Calculated properties

Q: What does r2SCAN meta-GGA give for ZrFe4Pd (F-43m)?
A: The L* (CIELAB colour) is 83, the a* coordinate in CIELAB color space is -2, the b* coordinate in CIELAB colour space is 7 and the CIELAB chroma is 8.

Q: What does r2SCAN meta-GGA give for Ca2PtZn5 (Cmcm)?
A: The L* (CIELAB colour) is 87, the a* coordinate in CIELAB color space is -2, the b* coordinate in CIELAB colour space is 5 and the CIELAB chroma is 5.

Q: What does r2SCAN meta-GGA give for Pd3S2 (C2/c)?
A: The L* (CIELAB colour) is 76, the a* coordinate in CIELAB color space is 1, the b* coordinate in CIELAB colour space is 9 and the CIELAB chroma is 9.

Task: estimate the r2SCAN meta-GGA result for SrAg12 (I4/mmm).
Answer: L* (CIELAB colour) 94, a* coordinate in CIELAB color space 0.00, b* coordinate in CIELAB colour space 4 and CIELAB chroma 4